CrOF2 (space group C2/c) / r2SCAN / mean bond length between the Cr site and its 6 nearest neighbours: 1.870 Å
HfZr2CrN4 (space group C2) / PBEsol / mean bond length between the Cr site and its 6 nearest neighbours: 2.187 Å